Within ωB97M-V/SMD//B3LYP-D4, Ge-Ge oxidation in Ge(SiH₃)₂(OH)-GeH₃ (SiGe model cluster) by H₂O₂(aq) (3 additional explicit water molecules, 1 M etchant, single-step oxidation) (remark: this method missed its lab check) is found to have an electronic energy of the transition state relative to the separated reactants (2 Ge-O bonds form, Ge-Ge breaks and O-O breaks) of 87.9 kJ/mol.